Formula & System & Method & Remark & Result \\
\hline
the second transition state in the aqueous cleavage of the Si-O bond of SiF3-OSi(OH)3 (a cluster model of SiO2) by F⁻ & 3 further explicit waters, etchant at 1 mol/L, associative path; at this point: Si-O forms & ωB97M-V/SMD//B3LYP-D4 & - & WBI of the Si–O bond to the leaving group 0.65; IAO charge on the central Si atom 2.03 e; IAO-derived partial atomic charge on the O being displaced -1.03 e; Wiberg bond index (WBI) for the incipient Si–O bond 0.07 \\
first transition state in the aqueous cleavage of the Si-O bond of Si(OH)3-OB(OH)3⁻ (a cluster model of borosilicate glass) by HF2⁻ & 3 further explicit waters, etchant at 1 mol/L, associative path; at this point: Si-F forms & ωB97M-V/SMD//B3LYP-D4 & continuum solvation is poor at so high a charge & WBI of the Si–O bond to the leaving group 0.72; IAO charge on the central Si atom 1.89 e; IAO-derived partial atomic charge on the O being displaced -0.91 e; Wiberg bond index (WBI) for the incipient Si–F bond 0.23 \\
second saddle point on the path by which F⁻ cleaves the Si–O bond of the SiO$_{2}$ model compound Si(OSiH$_{3}$)F$_{2}$-OSiH$_{3}$ in water & 3 further explicit waters, etchant at 1 mol/L, associative path; at this point: Si-O forms & ωB97M-V/SMD//B3LYP-D4 & - & WBI of the Si–O bond to the leaving group 0.65; IAO charge on the central Si atom 1.97 e; IAO-derived partial atomic charge on the O being displaced -1.03 e; Wiberg bond index (WBI) for the incipient Si–O bond 0.09 \\
first transition state in the aqueous cleavage of the Si-O bond of Si(OH)3-OSO2OH (a cluster model of SiO2 in sulfuric acid) by H3PO4 & 3 further explicit waters, etchant at 1 mol/L, associative path; at this point: Si-O forms & ωB97M-V/SMD//B3LYP-D4 & - & WBI of the Si–O bond to the leaving group 0.61; IAO charge on the central Si atom 1.90 e; IAO-derived partial atomic charge on the O being displaced -0.95 e; Wiberg bond index (WBI) for the incipient Si–O bond 0.30 \\
third transition state in the aqueous cleavage of the Si-O bond of Si(NH2)3-OSiH3 (a cluster model of silicon oxynitride) by water & 3 further explicit waters, in pure water, associative path; at this point: H transfer & ωB97M-V/SMD//B3LYP-D4 & - & WBI of the Si–O bond to the leaving group 0.65; IAO charge on the central Si atom 1.79 e; IAO-derived partial atomic charge on the O being displaced -1.02 e \\
third transition state in the aqueous cleavage of the Si-O bond of Si(C2H5)(OH)2-OSiH3 (a cluster model of a low-k film or a silane's monolayer) by HF with H3O⁺ & 3 further explicit waters, etchant at 1 mol/L, its parts already together, associative path; at this point: Si-O breaks and H transfer & ωB97M-V/SMD//B3LYP-D4 & - & WBI of the Si–O bond to the leaving group 0.20; IAO charge on the central Si atom 1.85 e; IAO-derived partial atomic charge on the O being displaced -0.88 e \\
the first transition state in the aqueous cleavage of the Si-O bond of Si(OH)3-OSi(OH)3 (a cluster model of SiO2) by water & no further explicit waters, etchant at 1 mol/L, associative path; at this point: Si-O forms & ωB97M-V/SMD//B3LYP-D4 & - & WBI of the Si–O bond to the leaving group 0.60; IAO charge on the central Si atom 1.90 e; IAO-derived partial atomic charge on the O being displaced -1.03 e; Wiberg bond index (WBI) for the incipient Si–O bond 0.40 \\
third transition state in the aqueous cleavage of the Si-O bond of Si(C3H7)(OH)2-OSiH3 (a cluster model of a low-k film or a silane's monolayer) by HF & 3 further explicit waters, etchant at 1 mol/L, associative path; at this point: Si-O breaks & ωB97M-V/SMD//B3LYP-D4 & - & WBI of the Si–O bond to the leaving group 0.18; IAO charge on the central Si atom 1.84 e; IAO-derived partial atomic charge on the O being displaced -0.88 e \\
first transition state in the aqueous cleavage of the Si-O bond of Si(CH3)2(OH)-OSi(OH)3 (a cluster model of a low-k organosilicate) by acid hydrolysis with H3O⁺ & 3 further explicit waters, etchant at 1 mol/L, associative path; at this point: Si-O forms and H transfer & ωB97M-V/SMD//B3LYP-D4 & - & WBI of the Si–O bond to the leaving group 0.47; IAO charge on the central Si atom 1.68 e; IAO-derived partial atomic charge on the O being displaced -0.90 e; Wiberg bond index (WBI) for the incipient Si–O bond 0.23 \\
the second intermediate in the aqueous cleavage of the Si-O bond of Si(OSiH3)3-OH (a cluster model of SiO2) by NH2OH (by its O) & 3 further explicit waters, etchant at 1 mol/L, associative path; at this point: adduct & ωB97M-V/SMD//B3LYP-D4 & - & WBI of the Si–O bond to the leaving group 0.42; IAO charge on the central Si atom 1.86 e; IAO-derived partial atomic charge on the O being displaced -0.73 e \\
the third transition state in the aqueous cleavage of the Si-O bond of Si(CH2Cl)(OH)2-OSiH3 (a cluster model of a low-k film or a silane's monolayer) by water & 3 further explicit waters, in pure water, associative path; at this point: Si-O breaks & ωB97M-V/SMD//B3LYP-D4 & - & WBI of the Si–O bond to the leaving group 0.20; IAO charge on the central Si atom 1.80 e; IAO-derived partial atomic charge on the O being displaced -0.86 e \\
second transition structure along the aqueous pathway for H$_{3}$O⁺-assisted Si–O scission by H$_{3}$PO$_{4}$ in SiO$_{2}$ modeled as a Si(OSiH$_{3}$)$_{2}$(OH)-OSiH$_{3}$ cluster & 3 further explicit waters, etchant at 1 mol/L, its parts already together, associative path; at this point: H transfer & ωB97M-V/SMD//B3LYP-D4 & - & WBI of the Si–O bond to the leaving group 0.70; IAO charge on the central Si atom 1.87 e; IAO-derived partial atomic charge on the O being displaced -1.01 e \\
third transition state in the aqueous cleavage of the Si-O bond of Si(OH)3-OSn(OH)3 (a cluster model of a silicate of Sn) by HF with H3O⁺ & 3 further explicit waters, etchant at 1 mol/L, its parts already together, associative path; at this point: Si-O breaks & ωB97M-V/SMD//B3LYP-D4 & - & WBI of the Si–O bond to the leaving group 0.22; IAO charge on the central Si atom 1.95 e; IAO-derived partial atomic charge on the O being displaced -0.86 e \\
second transition state in the aqueous cleavage of the Si-O bond of Si(OSiH3)2(OH)-OSiH3 (a cluster model of SiO2) by acid hydrolysis with H3O⁺ & 3 further explicit waters, etchant at 1 mol/L, associative path; at this point: H transfer & ωB97M-V/SMD//B3LYP-D4 & - & WBI of the Si–O bond to the leaving group 0.46; IAO charge on the central Si atom 1.88 e; IAO-derived partial atomic charge on the O being displaced -0.89 e \\
third transition state in the aqueous cleavage of the Si-O bond of Si(OSiH3)2(CH3)-OSiH3 (a cluster model of a low-k organosilicate) by HF with acetic acid & 3 further explicit waters, etchant at 1 mol/L, its parts already together, associative path; at this point: Si-O breaks & ωB97M-V/SMD//B3LYP-D4 & - & WBI of the Si–O bond to the leaving group 0.23; IAO charge on the central Si atom 1.82 e; IAO-derived partial atomic charge on the O being displaced -0.86 e \\
third transition state for Si–O bond cleavage in Si(OH)$_{2}$F-OSi(OH)$_{3}$ (SiO$_{2}$ cluster model) by NH$_{3}$ in water & 3 further explicit waters, etchant at 1 mol/L, associative path; at this point: 3 H transfers & ωB97M-V/SMD//B3LYP-D4 & - & WBI of the Si–O bond to the leaving group 0.49; IAO charge on the central Si atom 1.84 e; IAO-derived partial atomic charge on the O being displaced -0.99 e \\
second transition state in the aqueous cleavage of the Si-O bond of Si(OH)F2-OSiH3 (a cluster model of SiO2) by NH2OH (by its O) & 3 further explicit waters, etchant at 1 mol/L, associative path; at this point: Si-O forms & ωB97M-V/SMD//B3LYP-D4 & - & WBI of the Si–O bond to the leaving group 0.64; IAO charge on the central Si atom 1.92 e; IAO-derived partial atomic charge on the O being displaced -1.02 e; Wiberg bond index (WBI) for the incipient Si–O bond 0.13 \\
third transition state in the aqueous cleavage of the Si-O bond of SiF3-OSi(CH3)3 (a cluster model of a silylated oxide or low-k film) by HF with H3O⁺ & 3 further explicit waters, etchant at 1 mol/L, its parts already together, associative path; at this point: Si-O forms & ωB97M-V/SMD//B3LYP-D4 & - & WBI of the Si–O bond to the leaving group 0.45; IAO charge on the central Si atom 2.08 e; IAO-derived partial atomic charge on the O being displaced -0.81 e \\
second transition state in the aqueous cleavage of the Si-O bond of Si(NH2)2(OH)-OSiH3 (a cluster model of silicon oxynitride) by water (helped by H3PO4) & 3 further explicit waters, etchant at 1 mol/L, associative path; at this point: H transfer & ωB97M-V/SMD//B3LYP-D4 & - & WBI of the Si–O bond to the leaving group 0.69; IAO charge on the central Si atom 1.82 e; IAO-derived partial atomic charge on the O being displaced -1.02 e \\
the second transition state in the aqueous cleavage of the Si-O bond of Si(OH)F2-OSi(OH)3 (a cluster model of SiO2) by HF2⁻ & 3 further explicit waters, etchant at 1 mol/L, associative path; at this point: Si-F forms and H transfer & ωB97M-V/SMD//B3LYP-D4 & - & WBI of the Si–O bond to the leaving group 0.59; IAO charge on the central Si atom 1.98 e; IAO-derived partial atomic charge on the O being displaced -1.03 e; Wiberg bond index (WBI) for the incipient Si–F bond 0.14 \\
second transition state in the aqueous cleavage of the Si-O bond of Si(OH)2-O in the ring Si(OH)2O(SiH2O) (a cluster model of strained SiO2) by HF & 3 further explicit waters, etchant at 1 mol/L, associative path; at this point: Si-O breaks and H transfer & ωB97M-V/SMD//B3LYP-D4 & - & WBI of the Si–O bond to the leaving group 0.34; IAO charge on the central Si atom 1.93 e; IAO-derived partial atomic charge on the O being displaced -0.97 e \\
the third intermediate in the aqueous cleavage of the Si-O bond of Si(OSiH3)2(OH)-OSiH3 (a cluster model of SiO2) by NH3 & 3 further explicit waters, etchant at 1 mol/L, associative path; at this point: adduct & ωB97M-V/SMD//B3LYP-D4 & - & WBI of the Si–O bond to the leaving group 0.58; IAO charge on the central Si atom 1.80 e; IAO-derived partial atomic charge on the O being displaced -1.03 e; WBI of the newly formed Si–N bond 0.44 \\
the first transition state in the aqueous cleavage of the Si-O bond of Si(OH)2F-OSi(OH)3 (a cluster model of SiO2) by HO2⁻ (keeping its O-O bond) & 3 further explicit waters, etchant at 1 mol/L, associative path; at this point: Si-O forms & ωB97M-V/SMD//B3LYP-D4 & - & WBI of the Si–O bond to the leaving group 0.70; IAO charge on the central Si atom 1.95 e; IAO-derived partial atomic charge on the O being displaced -1.02 e; Wiberg bond index (WBI) for the incipient Si–O bond 0.21 \\
the first transition state in the aqueous cleavage of the Si-O bond of Si(OSiH3)2(CH3)-OSiH3 (a cluster model of a low-k organosilicate) by HF2⁻ & 3 further explicit waters, etchant at 1 mol/L, associative path; at this point: Si-F forms & ωB97M-V/SMD//B3LYP-D4 & - & WBI of the Si–O bond to the leaving group 0.70; IAO charge on the central Si atom 1.79 e; IAO-derived partial atomic charge on the O being displaced -1.00 e; Wiberg bond index (WBI) for the incipient Si–F bond 0.22 \\